formula, space group, case, theory, remark, result
monoclinic cobalt metaphosphate, C2/c, "temperature: 300, mass of: O, mass: 4.0", "Boltzmann equation in r2SCAN+U, with O's mass set to 4", without scattering by spins, "average lattice thermal conductivity at 300 K (BTE, r2SCAN+U) with the atomic mass of one element changed 1.87 W/mK; lattice thermal conductivity along the most conductive direction at 300 K from the Boltzmann transport equation (r2SCAN+U, atomic mass of one element changed) 2.07 W/mK; r2SCAN+U BTE phonon thermal conductivity κph in the direction of poorest heat conduction at 300 K, with one element's atomic mass changed 1.52 W/mK; ratio of highest to lowest directional lattice thermal conductivity at 300 K from the Boltzmann transport equation with r2SCAN+U and a modified atomic mass for one element 1.36; average isotopically pure lattice thermal conductivity at 300 K (BTE, r2SCAN+U, atomic mass of one element modified) 1.87 W/mK; a-axis phonon thermal conductivity κph at T = 300 K (Boltzmann transport, r2SCAN with Hubbard U, one element's mass artificially changed) 1.52 W/mK"
Ra2CrNbO6, P63/mmc, "temperature: 300, mass of: Ra, mass: 137.3", "Boltzmann equation in r2SCAN+U, with Ra's mass set to 137.3", without scattering by spins, "average lattice thermal conductivity at 300 K (BTE, r2SCAN+U) with the atomic mass of one element changed 4.66 W/mK; lattice thermal conductivity along the most conductive direction at 300 K from the Boltzmann transport equation (r2SCAN+U, atomic mass of one element changed) 4.82 W/mK; r2SCAN+U BTE phonon thermal conductivity κph in the direction of poorest heat conduction at 300 K, with one element's atomic mass changed 4.58 W/mK; ratio of highest to lowest directional lattice thermal conductivity at 300 K from the Boltzmann transport equation with r2SCAN+U and a modified atomic mass for one element 1.05; average isotopically pure lattice thermal conductivity at 300 K (BTE, r2SCAN+U, atomic mass of one element modified) 4.68 W/mK; a-axis phonon thermal conductivity κph at T = 300 K (Boltzmann transport, r2SCAN with Hubbard U, one element's mass artificially changed) 4.58 W/mK"
Zn2Pd3O8, C2/m, "temperature: 300, mass of: Pd, mass: 300.0", "Boltzmann equation in r2SCAN+U, with Pd's mass set to 300", -, "average lattice thermal conductivity at 300 K (BTE, r2SCAN+U) with the atomic mass of one element changed 15.02 W/mK; lattice thermal conductivity along the most conductive direction at 300 K from the Boltzmann transport equation (r2SCAN+U, atomic mass of one element changed) 20.93 W/mK; r2SCAN+U BTE phonon thermal conductivity κph in the direction of poorest heat conduction at 300 K, with one element's atomic mass changed 6.88 W/mK; ratio of highest to lowest directional lattice thermal conductivity at 300 K from the Boltzmann transport equation with r2SCAN+U and a modified atomic mass for one element 3.04; average isotopically pure lattice thermal conductivity at 300 K (BTE, r2SCAN+U, atomic mass of one element modified) 15.49 W/mK; mean fractional linewidth ⟨Γ/ω⟩ at T = 300 K from the phonon BTE (r2SCAN+U, one element assigned a different mass) 1.48 %"
rhombohedral sodium cobalt manganese oxide Na3Co3MnO8, R-3m, "temperature: 300, mass of: Na, mass: 87.0", "Boltzmann equation in r2SCAN+U, with Na's mass set to 87", without scattering by spins, "average lattice thermal conductivity at 300 K (BTE, r2SCAN+U) with the atomic mass of one element changed 12.49 W/mK; lattice thermal conductivity along the most conductive direction at 300 K from the Boltzmann transport equation (r2SCAN+U, atomic mass of one element changed) 16.63 W/mK; r2SCAN+U BTE phonon thermal conductivity κph in the direction of poorest heat conduction at 300 K, with one element's atomic mass changed 4.21 W/mK; ratio of highest to lowest directional lattice thermal conductivity at 300 K from the Boltzmann transport equation with r2SCAN+U and a modified atomic mass for one element 3.95; average isotopically pure lattice thermal conductivity at 300 K (BTE, r2SCAN+U, atomic mass of one element modified) 12.51 W/mK; a-axis phonon thermal conductivity κph at T = 300 K (Boltzmann transport, r2SCAN with Hubbard U, one element's mass artificially changed) 16.63 W/mK"
orthorhombic chromium uranate, Pbcn, "temperature: 300, mass of: Cr, mass: 238.0", "Boltzmann equation in r2SCAN+U, with Cr's mass set to 238", without scattering by spins, "average lattice thermal conductivity at 300 K (BTE, r2SCAN+U) with the atomic mass of one element changed 11.50 W/mK; lattice thermal conductivity along the most conductive direction at 300 K from the Boltzmann transport equation (r2SCAN+U, atomic mass of one element changed) 13.44 W/mK; r2SCAN+U BTE phonon thermal conductivity κph in the direction of poorest heat conduction at 300 K, with one element's atomic mass changed 9.47 W/mK; ratio of highest to lowest directional lattice thermal conductivity at 300 K from the Boltzmann transport equation with r2SCAN+U and a modified atomic mass for one element 1.42; average isotopically pure lattice thermal conductivity at 300 K (BTE, r2SCAN+U, atomic mass of one element modified) 11.62 W/mK; a-axis phonon thermal conductivity κph at T = 300 K (Boltzmann transport, r2SCAN with Hubbard U, one element's mass artificially changed) 11.59 W/mK"
Na2Ni3O6, C2/m, "temperature: 300, mass of: Na, mass: 7.0", "Boltzmann equation in r2SCAN+U, with Na's mass set to 7", without scattering by spins, "average lattice thermal conductivity at 300 K (BTE, r2SCAN+U) with the atomic mass of one element changed 19.37 W/mK; lattice thermal conductivity along the most conductive direction at 300 K from the Boltzmann transport equation (r2SCAN+U, atomic mass of one element changed) 28.82 W/mK; r2SCAN+U BTE phonon thermal conductivity κph in the direction of poorest heat conduction at 300 K, with one element's atomic mass changed 4.52 W/mK; ratio of highest to lowest directional lattice thermal conductivity at 300 K from the Boltzmann transport equation with r2SCAN+U and a modified atomic mass for one element 6.37; average isotopically pure lattice thermal conductivity at 300 K (BTE, r2SCAN+U, atomic mass of one element modified) 19.85 W/mK; a-axis phonon thermal conductivity κph at T = 300 K (Boltzmann transport, r2SCAN with Hubbard U, one element's mass artificially changed) 28.82 W/mK"
Zn2Mo3O8, P63mc, "temperature: 300, mass of: Mo, mass: 183.8", "Boltzmann equation in r2SCAN+U, with Mo's mass set to 183.8", -, "average lattice thermal conductivity at 300 K (BTE, r2SCAN+U) with the atomic mass of one element changed 9.91 W/mK; lattice thermal conductivity along the most conductive direction at 300 K from the Boltzmann transport equation (r2SCAN+U, atomic mass of one element changed) 11.60 W/mK; r2SCAN+U BTE phonon thermal conductivity κph in the direction of poorest heat conduction at 300 K, with one element's atomic mass changed 6.54 W/mK; ratio of highest to lowest directional lattice thermal conductivity at 300 K from the Boltzmann transport equation with r2SCAN+U and a modified atomic mass for one element 1.77; average isotopically pure lattice thermal conductivity at 300 K (BTE, r2SCAN+U, atomic mass of one element modified) 10.33 W/mK; mean fractional linewidth ⟨Γ/ω⟩ at T = 300 K from the phonon BTE (r2SCAN+U, one element assigned a different mass) 1.30 %"
Mg4VO5, I4/m, "temperature: 300, grain: 50, mass of: V, mass: 24.3", "Boltzmann equation in r2SCAN+U, with V's mass set to 24.3", without scattering by spins, "average lattice thermal conductivity at 300 K (BTE, r2SCAN+U) with the atomic mass of one element changed 38.74 W/mK; lattice thermal conductivity along the most conductive direction at 300 K from the Boltzmann transport equation (r2SCAN+U, atomic mass of one element changed) 39.18 W/mK; r2SCAN+U BTE phonon thermal conductivity κph in the direction of poorest heat conduction at 300 K, with one element's atomic mass changed 37.88 W/mK; ratio of highest to lowest directional lattice thermal conductivity at 300 K from the Boltzmann transport equation with r2SCAN+U and a modified atomic mass for one element 1.03; average isotopically pure lattice thermal conductivity at 300 K (BTE, r2SCAN+U, atomic mass of one element modified) 41.88 W/mK; a-axis phonon thermal conductivity κph at T = 300 K (Boltzmann transport, r2SCAN with Hubbard U, one element's mass artificially changed) 39.18 W/mK"